Calculated properties

1. Ga2AlB2N5 [Imm2], shear strain of +5.4% between the [010] and [001] directions: r2SCAN onset energy of strong light absorption (abs. coeff. 10/μm) 4.854 eV, reflectivity at 589 nm 15.15 %, n(589 nm) 2.275, imaginary part of the refractive index at 589 nm 0.000, n(193 nm) 2.791, imaginary part of the refractive index at 193 nm 0.485
2. Pb2SeTe [Cm]: B3LYP onset energy of strong light absorption (abs. coeff. 10/μm) 1.972 eV, reflectivity at 589 nm 45.53 %, n(589 nm) 5.059, imaginary part of the refractive index at 589 nm 0.662, n(193 nm) 0.962, imaginary part of the refractive index at 193 nm 2.288